First-principles data

Q: What does scalar-relativistic r2SCAN give for a pair of neutral O and Re atoms in vacuum (lowest electronic state found, classical scattering, repulsive part of the potential, vs. center-of-mass energy) (remark: not checked against measurements)?
A: The diffusion cross section at 100 eV is 2.71 Å², the diffusion cross section at 300 eV is 1.73 Å², the diffusion cross section at 1000 eV is 0.923 Å² and the diffusion cross section at 3000 eV is 0.450 Å².